Calculated properties

Crystal  Space group  Case  Functional  Remark  Result
TiB2  P6/mmm  Ta migration by the vacancy mechanism, on Ti's site, paired with a vacancy of Ti  RPBE on r2SCAN geometries  the same calculation in r2SCAN missed its lab check; may not be converged with the cell's size  activation energy of diffusion at a fixed vacancy concentration 7.07 eV
hexagonal Mg  P6_3/mmc  cleavage on the (01-12) plane, cut between atomic planes 0.63 Å apart  r2SCAN meta-GGA  -  unrelaxed separation energy at an opening displacement of 0.15 Å 0.028 J/m2; unrelaxed separation energy at an opening displacement of 0.3 Å 0.099 J/m2; unrelaxed separation energy at an opening displacement of 0.45 Å 0.200 J/m2; unrelaxed separation energy at an opening displacement of 0.6 Å 0.318 J/m2; unrelaxed separation energy at an opening displacement of 0.8 Å 0.487 J/m2; unrelaxed separation energy at an opening displacement of 1.05 Å 0.694 J/m2
reaction 5 AlH3(N(CH3)3)(g) + Ni(CH2CHCH2)2(g) → NiAl3(s) + 2 AlH2(CH2CHCH2)(g) + 5 N(CH3)3(g) + 11/2 H2(g)  -  -  rev-vdW-DF2  this method missed its lab check, putting depositions too far uphill  ΔE_elec of reaction -0.69 eV; reaction free energy ΔG(T = 200 °C, pi = 1 bar for each gas) -5.01 eV; reaction free energy ΔG(T = 300 °C, pi = 1 bar for each gas) -5.84 eV; reaction free energy ΔG(T = 400 °C, pi = 1 bar for each gas) -6.67 eV
amorphous In-Ga oxide (In:Ga = 1:2)  -  Ga atom (bonded to 4 O; 3.76 Å from the defect) at interstitial H (charge -1; as H on metal; nearest metals Ga at 1.7 Å, In at 2.1 Å, Ga at 2.5 Å, Ga at 3.1 Å and Ga at 3.4 Å)  HSE06 on r2SCAN geometries  such values missed their lab check; a learned potential made the glass; usually not the lowest form at this charge; the sign means little, as η is near 1  gallium-71 quadrupolar coupling C_Q 12.3 MHz
amorphous gallium zinc oxide with an atomic Ga:Zn ratio of 1:2  -  O atom (neighbours Ga at 1.87 Å (which has 3 O), Zn at 1.92 Å (4 O), Zn at 2.02 Å (4 O), Zn at 2.17 Å (5 O); 3.15 Å from the defect) at an O vacancy holding one H (charge 0; as H on metal; the missing O was bonded to 2 Ga and 1 Zn; nearest metals Ga at 1.7 Å, Ga at 2.0 Å, Zn at 2.1 Å, Zn at 2.5 Å and Zn at 3.4 Å)  LAK on r2SCAN geometries  a learned potential made the glass; this form is never the stable one in HSE06  atomic s spin population ρs in the PAW sphere 0.005 electrons; p-orbital spin population in the atom's PAW sphere 0.045 electrons
orthorhombic Si2CN4  Aea2  Fe_{i} defect  DD-RSH-CAM  a lower state may be missing; a charge may not be stable; the carriers may be the host's own; a further charge may be stable; this method missed its lab check  highest stable charge state 3 e; q_min (lowest stable charge state) -4 e
zero-bias junction of w-Al0.67Sc0.33N(0001) with Ti-terminated TiN(111) on both sides  -  8 cation planes thick, ordered alloy with zigzag chains of the rarer cation, rock-salt TiN strained to fit the film, abrupt single-domain model, with Hf in place of all the outermost cations at its top interface, polarized away from the top interface  PBEsol on r2SCAN+rVV10 geometries  the same calculation in HSE06 missed its lab check; the electrode is strained by up to 5.6%  electron barrier Φe at the interface with negative bound polarization charge 0.56 eV; Φn (P pointing toward the interface) 1.54 eV; p-type Schottky barrier with polarisation pointing away from the interface 2.37 eV; Schottky barrier for holes ΦBp (P toward the contact) 1.39 eV
monoclinic ZrO2  P21/c  interstitial O next to interstitial O, charge +1, at a 3-fold site of O, C1 symmetry, local vibrational mode: the highest of 2, mainly a stretch of O-O  r2SCAN meta-GGA  its lab check passed, but had no case like this  harmonic vibrational wavenumber 946 cm-1; vibrational frequency in the harmonic approximation with both oxygen atoms of the defect as oxygen-18 rather than oxygen-16 922 cm-1; harmonic vibrational frequency with one ¹⁶O atom 1.39 Å from the defect's O replaced by ¹⁸O 916 cm-1
aqueous-phase B–O bond scission by H2O, assisted by NH3, in the BF2–OSi(OH)3 cluster model of borosilicate glass  -  3 further explicit waters, etchant at 1 mol/L, associative path  PBE0-D3(BJ)/SMD//B3LYP-D4  this method missed its lab check; no saddle was found, so a constrained structure stands in for it; in ωB97M-V/SMD it lies below a neighboring minimum, so is no barrier from that side  Gibbs energy change at 25 °C on going from the separated reactants to transition state 1 (B-O formation accompanied by 2 H transfers) 0.9 kJ mol⁻¹
the gas-phase dissociative electron attachment e⁻ + Nb(iPr)Cl4 → NbCl4 + iPr⁻  -  -  r2SCAN-D4//ωB97X-D3(BJ)  not checked against measurements  thermochemical threshold at 0 K 1.79 eV
zircon-type ZrSiO4  -  Vac_{Si}-Vac_{O}, charge -1, spin 1/2, about C1 symmetry, nucleus: Zr with 8 O at 2.07 to 2.28 Å, 2.07 Å from the atom with the most spin  PBEsol on HSE06 geometries  this charge is never the stable one  ⁹¹Zr quadrupole coupling constant CQ -30.7 MHz; net spin within the atom's Voronoi cell -0.003 electrons
gaseous SOCl  -  name: chlorooxosulfur  binary-encounter-Bethe (BEB) theory on G0W0 levels//ωB97X-D3(BJ)  this method missed its lab check  peak value of the total electron ionisation cross-section Q_ion 7.92 Å²
(111)-oriented bixbyite Y2O3 hydroxylated to 3.1 bridging OH per nm² and then covered with 1.0 adsorbed HCl per nm²  -  1.94 nm² cell  r2SCAN+rVV10  a rebuilt layer, which a real surface needn't reach  surface-modification-induced change in vacuum level relative to the electrostatic potential at the slab center 0.30 eV
intermediate in the aqueous oxidation of the Si-Ge bond of SiH(GeH3)(OH)-GeH3 (a cluster model of SiGe) by H2O2 with F⁻  -  3 further explicit waters, etchant at 1 mol/L, its parts already together, multistep oxidation; at this point: adduct  ωB97M-V/SMD//B3LYP-D4  -  WBI(Si–Ge_leaving) 0.92; q_IAO(central Si) 0.80 e; IAO charge q(Ge) of the leaving atom 0.15 e
layered hexagonal (held flat) AlN with Li on 8.33% of the cation sites and Ti on 16.7% of the cation sites  -  stress-free, one quasi-random Al36Ti8Li4N48 cell  r2SCAN meta-GGA  the same calculation in HSE06 missed its lab check  calculated VBM–CBM gap (counting any defect levels) 1.12 eV
Mo(CH2CHCH2)4 adsorbed on O-precovered Mo(110) with 11.4 O atoms per nm²  -  1.75 nm² cell  rev-vdW-DF2  this method missed its lab check on clean surfaces; the layer has a lower arrangement that the search missed; it binds differently on the clean surface  adsorption energy penalty vs. the clean surface (positive = weaker binding) 1.36 eV
otherwise H-covered Ge(001)-2×1  -  reaction GeH2* → Ge* + H2(g) (elimination from an adsorbed fragment; the group's H leaves with one of its own H atoms) bridging the two atoms of one dimer (Ge and Ge), 2.56 nm² cell  transition-state theory on HSE06-D3(BJ)//r2SCAN+rVV10 with a ωB97M-V cluster correction  not checked against measurements; the surface rearranged as it relaxed  log₁₀ of the first-order rate constant for barrier crossing at 300 °C, in s⁻¹ 2.9; log₁₀ of the first-order rate constant for barrier crossing at 400 °C, in s⁻¹ 4.5; log₁₀ of the first-order rate constant for barrier crossing at 500 °C, in s⁻¹ 5.6
bare Ir(111)  -  band of the C-H stretch of CH bonded to two C and Pt (2 modes per cell) at the reacting site after the step Pt(MeCp)Me3 → Pt(MeCp)Me2* + Me*, 1.0 nm² cell  GGA-PBEsol  such values missed their lab check in r2SCAN+rVV10; other bonds also changed, which the equation doesn't show; the product may have lower forms  intensity-weighted band centre (harmonic) 3103 cm-1
tetragonal Ti2N  P4_2/mnm  Rh_{N} defect, rich limits set by the pure elements or spontaneous vacancies, ignoring other compounds  optB86b-vdW on r2SCAN geometries  not checked against measurements  solution energy of Rh under Ti-rich conditions, relative to bulk Rh 2.59 eV; solution energy of Rh under N-rich conditions, relative to bulk Rh 6.94 eV
diamond (C)  -  Ar_{i} defect, neutral, 1e20 defects/cm³, 300 K, relaxation-time approximation  PBEsol (partly with r2SCAN force constants) + T-matrix and Boltzmann transport  the same calculation in r2SCAN missed its lab check; from a small supercell, whose images affect the defect strongly  frequency below which phonons carry 50% of the heat 5.0 THz; phonon mean free path Λ corresponding to a normalized cumulative thermal conductivity of 50% 1900 nm
TiAl3  I4/mmm  P trapped at a vacancy of Ti, P next to 3 Ti and 9 Al, one Al atom moved from its own site to a site of Ti, including the vacancy's formation, P taken from PH3 with release of H2, removed Ti referred to the pure element  PBEsol on rescaled r2SCAN geometries  not checked against measurements  solution energy without ZPE correction 1.46 eV; heat of solution with the ZPE correction calculated in r2SCAN 1.27 eV
amorphous oxide with a metal composition of In:Ga:Zn = 3:2:1  -  O atom (neighbours Ga at 1.93 Å (which has 4 O), In at 2.18 Å (6 O), In at 2.26 Å (4 O), In at 2.27 Å (6 O); 2.56 Å from the defect) at an O vacancy (charge 0; the missing O was bonded to 2 In and 1 Ga; nearest metals In at 1.5 Å, In at 1.8 Å, Ga at 2.2 Å, In at 3.6 Å and Ga at 3.7 Å)  r2SCAN meta-GGA  such values missed their lab check; a learned potential made the glass; the structure isn't a minimum in HSE06  C_Q(¹⁷O) -3.64 MHz; quadrupolar asymmetry parameter ηQ 0.81
Si(100)-(2×1) with the dangling bond of every dimer atom saturated by one Cl  -  reacted TiI4 (split into ClI3Ti (with Cl from the slab, with no bond to the surface) and I (on Si)), coverage 0.85 per nm²  r2SCAN on r2SCAN+rVV10 geometries  other products may be lower  ΔE_vac (adsorbate-covered minus adsorbate-free surface) -0.15 eV
zinc-blende GaP  F-43m  H_{i}-Vac_{P}, charge -1, spin 1/2, about Cs symmetry, nucleus: Ga with 4 P at 2.36 to 2.37 Å, 3.96 Å from the atom with the most spin, mean of 2 alike  DD-PBE0 on HSE06 geometries  the isotropic part lacks core polarization  isotropic hf interaction constant a of ⁶⁹Ga 102 MHz; ⁶⁹Ga anisotropic hyperfine parameter b (A∥ = a + 2b) 4.85 MHz